N₃PSi [Cc, monoclinic]; DFT-r2SCAN; volume 11.2 Å³/atom
Fe5CoNi4 [P4/m]; phonons alone in PBEsol, with the spins held in order, at 300 K; phonon-limited resistivity at 300 K 4.49 μΩ cm; phonon-limited mean free path of electrons at 300 K 37.3 nm